First-principles data

| crystal | case | functional | remark | quadrupole coupling C_Q of ⁶⁷Zn [MHz] |
|---|---|---|---|---|
| amorphous InGaZnO4 | Zn atom (bonded to 4 O; 2.50 Å from the defect) at interstitial H (charge +1; as a hydroxyl; nearest metals In at 2.5 Å, Ga at 2.5 Å, Zn at 2.5 Å, In at 2.5 Å and In at 3.0 Å) | HSE06 on r2SCAN geometries | such values missed their lab check; a learned potential made the glass; the sign means little, as η is near 1 | -24.6 |